Calculated properties

Within binary-encounter-Bethe (BEB) theory on G0W0 levels//ωB97X-D3(BJ), gaseous RuF (name: ruthenium monofluoride) (remark: not checked against measurements) is found to have a ⟨σ$_{ion}$ v⟩ for Maxwellian electrons at kT_e = 2 eV of 5.6e-16 m³/s, a ⟨σ$_{ion}$ v⟩ for Maxwellian electrons at kT_e = 3 eV of 3.3e-15 m³/s, a ⟨σ$_{ion}$ v⟩ for Maxwellian electrons at kT_e = 5 eV of 1.7e-14 m³/s and a ⟨σ$_{ion}$ v⟩ for Maxwellian electrons at kT_e = 10 eV of 6.9e-14 m³/s. the dissociation of adsorbed HCHO into adsorbed HCO and H on CH$_{3}$-precovered Ru(0001) (5.9 CH$_{3}$ per nm²) (in-plane cell area 1.02 nm²) was studied in optB88-vdW//rev-vdW-DF2 (remark: the same calculation in rev-vdW-DF2 missed its lab check on clean surfaces' barriers), where its activation energy from the adsorbed reactant equals 0.14 eV and its TS energy shift, covered minus clean surface, gas-referenced equals 0.05 eV. GaSb:Ge (F-43m, N_Ge = 2.7×10²⁰ cm⁻³, 1.56% of Ga sites) (ordered neutral dopants, r2SCAN+rVV10 lattice parameters of the pristine host, spin-orbit coupling neglected) was studied in TASK on r2SCAN geometries (remark: not checked against measurements), where its Fermi level position above the conduction band edge of the undoped host in the rigid-band approximation (RBA) at the same electron count equals 0.431 eV and its DOS at the Fermi level in the rigid-band approximation (undoped host, same electron density) equals 2e+21 per eV per cm³. Within HSE06-D3(BJ)//r2SCAN+rVV10, the reaction O-H* + InMe3 → O-InMe2* + CH4 (first ligand exchange) on α-quartz SiO$_{2}$(10$\bar{1}$0) with 7.6 vicinal silanol groups per nm² (A = 1.31 nm² per surface cell) (remark: not checked against measurements) is found to have an E$_{ads}$ before reaction (negative = bound) of -0.81 eV, an E$_{rxn}$ (separated products vs. separated reactants) of -2.05 eV, an energy change from separated reactants to products still adsorbed on the surface of -2.24 eV and an energy of desorption of the gaseous product of 0.18 eV. Within rev-vdW-DF2, the band of the antisymmetric N-C stretch of CH3 bonded to N (3 modes per cell) at the reacting site after the step O-H* + Hf(NMe2)4 → O-Hf(NMe2)3* + HNMe2 on (0001)-oriented β-Si$_{3}$N$_{4}$ with 6.0 OH and 6.0 NH surface species per nm² (in-plane cell area of 1.5 nm²) (remark: such values missed their lab check in r2SCAN+rVV10; the product may have lower forms) is found to have an ω$_{harm}$ (intensity-weighted mean) of 1151 cm^-1. An O atom (bonded to 4 Zn at 1.96 to 2.02 Å) in amorphous Ga-Zn oxide (Ga:Zn = 1:5) (defect-free, quenched sample 7) was studied in HSE06 on r2SCAN geometries (remark: such values missed their lab check; a learned potential made the glass), where its ¹⁷O quadrupole coupling C_Q (eQV_zz/h) equals -2.53 MHz. An ordered monolayer of the sulfonic acid C18H38O3S (R-SO3H → RSO3* + H*, R = octadecyl, H* on a surface anion) on bare tetragonal SrTiO3(001), TiO2-ended (coverage 3.3 molecules nm⁻², 1 per surface cell) was studied in rev-vdW-DF2, where its number of tail bonds in the gauche conformation equals 0 per cell, its average number of bonds to the surface equals 2 per molecule and its average O(molecule)–Ti(surface) bond distance equals 2.09 angstrom. rutile TiO$_{2}$ with 1 Ti replaced by Y and 1 interstitial lithium in a supercell of 16 formula units (most stable configuration found, fully relaxed cell, P1 symmetry, parent rutile axes a ≤ b, monodomain response at 0 K and fixed strain) was studied in DFT-PBEsol (remark: the same calculation in r2SCAN+rVV10 missed its lab check; the rutile cell can't hold a distortion that may lower it; undoped rutile TiO2 comes out much too soft), where its smallest principal value of the zero-frequency dielectric tensor equals 114, its intermediate principal static dielectric constant equals 118 and its maximum static dielectric eigenvalue ε$_{max}$ equals 271. A surface O atom (bonded to N and 2 Hf; 0.2 Å below the adsorbate-free surface's top heavy atom) beside reacted XeF2 (split into Xe (with no bond to the surface) and 2 × F (on Hf)) on aminated m-HfO$_{2}$(001) surface with bridging NH$_{2}$ and bridging OH coverages of 3.8 and 3.8 nm⁻², respectively (adsorbate coverage of 0.95 per nm²) was studied in HSE06 ΔSCF on r2SCAN+rVV10 geometries (remark: its lab check passed, but had no case like this; the surface is metastable, as it has a lower form; other products may be lower), where its E$_{B}$(O 1s) (adsorbate-free surface E$_{vac}$ = 0, calibrated to one experimental line) equals 537.55 eV and its O 1s binding energy shift relative to the substrate peak equals 2.85 eV. the reaction SiN(CH3)2* → N(CH3)2* + Si* on Ru/Si-terminated CsCl-type RuSi(110) precovered with 6.2 C per nm² (in-plane cell area 0.97 nm²) was studied in optB88-vdW//rev-vdW-DF2 (remark: the same calculation in rev-vdW-DF2 missed its lab check on clean surfaces' barriers; the surface itself rearranges; the layer rearranges into a higher form than its reference, and a lower one may exist; an adsorbed state may be short-lived; the saddle has no imaginary mode on a rigid slab; may include a further rebuilding of the surface; the barrier may be too low, as DFT didn't follow the whole path; the saddle is mainly another motion than the bond's breaking), where its activation energy from the adsorbed reactant equals 0.74 eV. Within DFT-HSE06, Ga-site Fe adjacent to the Li interstitial in β-gallium(III) oxide (charge +1, spin 5/2, on the Ga site with 6 O at a mean 2.00 Å, about C1 symmetry, nucleus: O with 3 Ga at 1.86 to 2.11 Å and 1 Fe at 2.05 Å, 2.05 Å from the atom with the most spin) is found to have a ¹⁷O Fermi contact term of -10.1 MHz, an axial component of the ¹⁷O hyperfine tensor, (A∥ − A$_{iso}$)/2 of -2.89 MHz, a C$_{Q}$(¹⁷O) of -2.67 MHz, an asymmetry of the EFG tensor of 0.28, a Voronoi atomic spin population ρ of 0.089 electrons and an integrated s spin density inside the atomic PAW sphere of 0.006 electrons. The Cl interstitial in c-boron nitride (net charge +1 per defect, number density 1 x 10^20/cm^3, scattering by free charge carriers excluded) was studied in PBEsol (partly with r2SCAN force constants) + T-matrix and Boltzmann transport (remark: the same calculation in r2SCAN missed its lab check on dopants that give free carriers; the defect's scattering is probably a little low; may not be converged in the phonon mesh; from a small supercell, whose images affect the defect strongly; rough, as an atom is too loosely held to be harmonic; rough, as its distortion may be an artifact of one k-point), where its lattice contribution to thermal conductivity at 300 K including boundary scattering with L$_{b}$ = 20 nm equals 52.4 W m-1 K-1, its lattice contribution to thermal conductivity at 300 K including boundary scattering with L$_{b}$ = 100 nm equals 116 W m-1 K-1 and its lattice contribution to thermal conductivity at 300 K including boundary scattering with L$_{b}$ = 1000 nm equals 187 W m-1 K-1. Within HSE06 on r2SCAN geometries, an In atom (neighbours O at 2.03, 2.12 and 2.19 Å; H at 1.78 Å; nearest metal Zn at 3.30 Å; 1.78 Å from the defect) at an O vacancy holding one H (charge +1; as H on metal; the missing O was bonded to 4 In; nearest metals In at 2.0 Å, In at 2.4 Å, In at 2.5 Å, In at 2.7 Å and Zn at 3.1 Å) in amorphous In-Zn oxide (In:Zn = 5:1) (remark: such values missed their lab check, which had only other elements; a learned potential made the glass) is found to have a QCC C_Q for In-115 of -384 MHz and an asymmetry η$_{Q}$ of the quadrupole coupling tensor of 0.33. Within PBEsol ΔSCF on r2SCAN+rVV10 geometries, a Cl atom (in ClH2Si; bonded to Si) of reacted SiH2Cl2 (split into ClH2Si (on Ge) and Cl (on Si)) on buckled-dimer Si$_{0.5}$Ge$_{0.5}$(100)p(2×2) surface without adsorbates (adsorbate coverage of 0.82 per nm²) (remark: its lab check passed, but had no case like this; one random arrangement of the alloy; other products may be lower) is found to have an E$_{B}$(Cl 2p3/2) (adsorbate-free surface E$_{vac}$ = 0, calibrated to one experimental line) of 204.48 eV. Within harmonic transition-state theory on RPBE//rev-vdW-DF2, the reaction Rh(MeCp)(chd)* → Rh(cyclo[CH2CHCHCHCHCH])(MeCp)* + H* on Rh(211) precovered with 7.3 CO per nm² (1.78 nm² cell, chd: 1,3-cyclohexadiene) (remark: the barrier may be too low, as DFT didn't follow the whole path; may be too fast, as any rise to the separated fragments isn't counted; the reactant is unbound in this method, so this means little) is found to have a log10 k$_{f}$(200 °C) in s⁻¹ of 6.7, a log10 k$_{f}$(300 °C) in s⁻¹ of 7.9 and a log10 k$_{f}$(400 °C) in s⁻¹ of 8.9. An O atom (bonded to H and S; donating an H bond to O) of intact adsorbed MeSO3H on hydroxylated monoclinic ZrO2(-111), with 4.5 bridging OH per nm² (coverage 0.75 per nm²) was studied in HSE06 ΔSCF on r2SCAN+rVV10 geometries (remark: not checked against measurements; at best metastable, as a reacted form is lower; a bond of the surface opens), where its core-level O 1s binding-energy shift (relative to O bonded to H and S in gaseous MeSO3H) equals -2.44 eV.